DFT results

Task: estimate the PBEsol + non-self-consistent spin-orbit coupling on rescaled r²SCAN geometries result for an isolated [111] wire in vacuum, 0.77 nm in diameter, of silver [Fm3̄m] (19-atom repeat unit, axial transport at 300 K) (remark: not checked against measurements).
Answer: ballistic-limit conductance (chemical potential shift Δμ = -0.2 eV) 5.81 G₀, ballistic-limit conductance (chemical potential shift Δμ = -0.1 eV) 5.95 G₀, ballistic-limit conductance (chemical potential shift Δμ = +0.1 eV) 4.60 G₀ and ballistic-limit conductance (chemical potential shift Δμ = +0.2 eV) 4.01 G₀

Q: What does PBEsol + non-self-consistent spin-orbit coupling on rescaled r²SCAN geometries give for an isolated [111] wire in vacuum, 1.64 nm in diameter, of molybdenum [Im3̄m] (37-atom repeat unit, axial transport at 300 K) (remark: not checked against measurements; the k-mesh may miscount a channel)?
A: The ballistic-limit conductance (chemical potential shift Δμ = -0.2 eV) is 33.0 G₀, the ballistic-limit conductance (chemical potential shift Δμ = -0.1 eV) is 35.3 G₀, the ballistic-limit conductance (chemical potential shift Δμ = +0.1 eV) is 36.7 G₀ and the ballistic-limit conductance (chemical potential shift Δμ = +0.2 eV) is 40.8 G₀.

Q: What does RPBE on rescaled r²SCAN geometries give for a free-standing 0.98 nm diameter [110] nanowire of RhAl [Pm-3m] (24 atoms per repeat, as Al12Rh12, 300 K, current along the wire) (remark: not checked against measurements)?
A: The ballistic Landauer conductance is 5.76 G₀, the ballistic conductance normalised to cross-sectional area is 0.577 ×10¹⁵ S/m², the conductance per unit cross section relative to bulk in the ballistic limit is 1.38 and the bulk-normalized conductivity (CRTA, same τ as bulk) is 1.04.

Task: estimate the r2SCAN result for an isolated [100] wire in vacuum, 0.43 nm in diameter, of cobalt monosilicide [P2₁3] (6-atom Co₃Si₃ repeat unit, axial transport at 300 K) (remark: not checked against measurements; partly reconstructed from the ideal cut; magnetic here, unlike the bulk, perhaps spuriously; functionals differ widely on its moments).
Answer: ballistic Landauer conductance 1.72 G₀, ballistic conductance normalised to cross-sectional area 0.923 ×10¹⁵ S/m², conductance per unit cross section relative to bulk in the ballistic limit 14.1, bulk-normalized conductivity (CRTA, same τ as bulk) 38.8 and ratio of majority-spin to total ballistic conductance 71 %

Q: What does r²SCAN on rescaled PBEsol geometries give for a free-standing 0.43 nm diameter [10-10] nanowire of Co [P63/mmc] (6 atoms per repeat, 300 K, current along the wire) (remark: not checked against measurements; a lower magnetic state may have been missed)?
A: The ballistic-limit conductance (chemical potential shift Δμ = -0.2 eV) is 2.07 G₀, the ballistic-limit conductance (chemical potential shift Δμ = -0.1 eV) is 2.00 G₀, the ballistic-limit conductance (chemical potential shift Δμ = +0.1 eV) is 2.33 G₀ and the ballistic-limit conductance (chemical potential shift Δμ = +0.2 eV) is 2.57 G₀.

Q: What does r2SCAN give for an isolated [100] wire in vacuum, 1.48 nm in diameter, of copper dialuminide [I4/mcm] (72-atom Al₄₈Cu₂₄ repeat unit, axial transport at 300 K) (remark: not checked against measurements; partly reconstructed from the ideal cut; the k-mesh may miscount a channel)?
A: The ballistic Landauer conductance is 11.6 G₀, the ballistic conductance normalised to cross-sectional area is 0.522 ×10¹⁵ S/m², the conductance per unit cross section relative to bulk in the ballistic limit is 0.562 and the bulk-normalized conductivity (CRTA, same τ as bulk) is 0.330.

Q: What does PBEsol on rescaled r²SCAN geometries give for an isolated [100] wire in vacuum, 0.45 nm in diameter, of copper [Fm3̄m] (5-atom repeat unit, axial transport at 300 K) (remark: not checked against measurements; very sensitive to the Fermi level)?
A: The ballistic Landauer conductance is 1.43 G₀, the ballistic conductance normalised to cross-sectional area is 0.696 ×10¹⁵ S/m², the conductance per unit cross section relative to bulk in the ballistic limit is 0.623 and the bulk-normalized conductivity (CRTA, same τ as bulk) is 0.349.

Q: What does r2SCAN give for an isolated [111] wire in vacuum, 1.09 nm in diameter, of AlPt [P2₁3] (54-atom Al₂₇Pt₂₇ repeat unit, axial transport at 300 K) (remark: not checked against measurements; partly reconstructed from the ideal cut; the k-mesh may miscount a channel)?
A: The ballistic Landauer conductance is 3.35 G₀, the ballistic conductance normalised to cross-sectional area is 0.280 ×10¹⁵ S/m², the conductance per unit cross section relative to bulk in the ballistic limit is 1.39 and the bulk-normalized conductivity (CRTA, same τ as bulk) is 0.488.

Task: estimate the PBEsol + non-self-consistent spin-orbit coupling on rescaled r²SCAN geometries result for a free-standing 0.96 nm diameter [111] nanowire of IrAl [Pm-3m] (28 atoms per repeat, as Al14Ir14, 300 K, current along the wire) (remark: not checked against measurements; functionals differ widely on its moments; the k-mesh may miscount a channel).
Answer: ballistic-limit conductance (chemical potential shift Δμ = -0.2 eV) 3.24 G₀, ballistic-limit conductance (chemical potential shift Δμ = -0.1 eV) 3.17 G₀, ballistic-limit conductance (chemical potential shift Δμ = +0.1 eV) 3.16 G₀ and ballistic-limit conductance (chemical potential shift Δμ = +0.2 eV) 2.66 G₀

Task: estimate the RPBE on rescaled r²SCAN geometries result for a free-standing 0.62 nm diameter [110] nanowire of CoSi2 [Fm-3m] (9 atoms per repeat, as Co3Si6, 300 K, current along the wire) (remark: not checked against measurements; functionals differ widely on its moments; the k-mesh may miscount a channel).
Answer: ballistic-limit conductance (chemical potential shift Δμ = -0.2 eV) 2.90 G₀, ballistic-limit conductance (chemical potential shift Δμ = -0.1 eV) 2.54 G₀, ballistic-limit conductance (chemical potential shift Δμ = +0.1 eV) 3.77 G₀ and ballistic-limit conductance (chemical potential shift Δμ = +0.2 eV) 2.76 G₀

Task: estimate the RPBE on rescaled r²SCAN geometries result for a free-standing 0.42 nm diameter [001] nanowire of IrSi [Pnma] (6 atoms per repeat, as Ir3Si3, 300 K, current along the wire) (remark: not checked against measurements; partly reconstructed from the ideal cut).
Answer: ballistic-limit conductance (chemical potential shift Δμ = -0.2 eV) 0.570 G₀, ballistic-limit conductance (chemical potential shift Δμ = -0.1 eV) 0.409 G₀, ballistic-limit conductance (chemical potential shift Δμ = +0.1 eV) 0.407 G₀ and ballistic-limit conductance (chemical potential shift Δμ = +0.2 eV) 0.641 G₀

Q: What does RPBE on rescaled r²SCAN geometries give for an isolated [110] wire in vacuum, 0.82 nm in diameter, of molybdenum disilicide [I4/mmm] (18-atom Mo₆Si₁₂ repeat unit, axial transport at 300 K) (remark: not checked against measurements; functionals differ widely on its moments; its moments gain little, and may vanish with more k-points)?
A: The ballistic Landauer conductance is 5.88 G₀, the ballistic conductance normalised to cross-sectional area is 0.843 ×10¹⁵ S/m², the conductance per unit cross section relative to bulk in the ballistic limit is 7.28 and the bulk-normalized conductivity (CRTA, same τ as bulk) is 5.25.

Task: estimate the PBEsol on rescaled r²SCAN geometries result for a free-standing 1.65 nm diameter [111] nanowire of W [Im-3m] (37 atoms per repeat, 300 K, current along the wire) (remark: not checked against measurements).
Answer: ballistic-limit conductance (chemical potential shift Δμ = -0.2 eV) 25.9 G₀, ballistic-limit conductance (chemical potential shift Δμ = -0.1 eV) 27.1 G₀, ballistic-limit conductance (chemical potential shift Δμ = +0.1 eV) 31.2 G₀ and ballistic-limit conductance (chemical potential shift Δμ = +0.2 eV) 32.9 G₀

Q: What does r2SCAN give for an isolated [100] wire in vacuum, 0.43 nm in diameter, of iridium [Fm3̄m] (4-atom repeat unit, axial transport at 300 K) (remark: not checked against measurements; magnetic here, unlike the bulk, perhaps spuriously; another spin state competes; a lower magnetic state may have been missed)?
A: The ballistic Landauer conductance is 2.92 G₀, the ballistic conductance normalised to cross-sectional area is 1.53 ×10¹⁵ S/m², the conductance per unit cross section relative to bulk in the ballistic limit is 0.754, the bulk-normalized conductivity (CRTA, same τ as bulk) is 0.487 and the ratio of majority-spin to total ballistic conductance is 34 %.

Task: estimate the r2SCAN result for a free-standing 0.44 nm diameter [110] nanowire of Ta [Im-3m] (4 atoms per repeat, 300 K, current along the wire) (remark: not checked against measurements; magnetic here, unlike the bulk, perhaps spuriously; another spin state competes).
Answer: ballistic-limit conductance (chemical potential shift Δμ = -0.2 eV) 2.03 G₀, ballistic-limit conductance (chemical potential shift Δμ = -0.1 eV) 1.99 G₀, ballistic-limit conductance (chemical potential shift Δμ = +0.1 eV) 2.31 G₀ and ballistic-limit conductance (chemical potential shift Δμ = +0.2 eV) 2.95 G₀

Q: What does RPBE on rescaled r²SCAN geometries give for an isolated [110] wire in vacuum, 0.55 nm in diameter, of scandium trialuminide [Pm3̄m] (8-atom Al₆Sc₂ repeat unit, axial transport at 300 K) (remark: not checked against measurements)?
A: The ballistic Landauer conductance is 4.07 G₀, the ballistic conductance normalised to cross-sectional area is 1.30 ×10¹⁵ S/m², the conductance per unit cross section relative to bulk in the ballistic limit is 2.32 and the bulk-normalized conductivity (CRTA, same τ as bulk) is 1.75.